compound	space group	case	method	remark	result
B2NAs	Pm	neutral nitrogen-on-arsenic antisite (N_As) (site 1 of 3), supercell of 24 atoms	PBEsol	-	mean outward shift of the defect site's first shell of neighbours -0.122 Å; largest shift of a host atom 0.365 Å
ordered ZnSe0.5Te0.5	P3m1	(11-20) face, slab thickness = 6.2 Å	HSE06@PBE	-	electron affinity 3.21 eV
tantalum indium selenide (TaInSe2)	P-6m2	-	SevenNet-l3i5 (machine-learned potential)	-	volume 24.2 Å³ per atom
rutile-type zirconium(IV) oxide	-	(100) face, slab thickness = 12.3 Å	LDA	-	ionization energy 7.85 eV
CaIn2 intermetallic	P6_3/mmc	scandium at the calcium position (Sc_Ca), 1 out of 12	PBE	-	density of states within about 0.4 eV of the Fermi level 0.261 states/eV per atom
ordered NiPtGe0.5Si1.5	Pm	-	PET-OMat-S (machine-learned potential)	-	shear modulus (Hill average) 57.09 GPa; Young's modulus (Hill average) 152.7 GPa; highest zone-centre vibration of the computed cell 434.6 cm⁻¹; energy of mixing from Ni4GeSi3 and Pt4GeSi3 in the Pm structure 11.88 meV/atom
BaSnF4	P4/nmm	Sb substituting for Sn, 1 in 4	PBE+D3(BJ)	doubtful	net spin moment of the cell 0.333 μB; largest spin moment on one atom 0.035 μB
ordered LiGa0.5Al0.5Ge	R3m	neutral gallium self-interstitial (Ga_i), 24-atom host supercell, chemical potentials taken from the elemental phases	optB88-vdW	doubtful: it includes the strain energy of another functional's geometry	formation energy 1.69 eV